First-principles data

Compound  Space group  System  Theory  d(C–O) at the defect [angstrom]
HfO2  Pca2_1  pair made of carbon on the oxygen site and strontium on the hafnium site, net charge -2, oxygen site of coordination number 4, defect symmetry C1  HSE06 at r²SCAN's lattice  1.579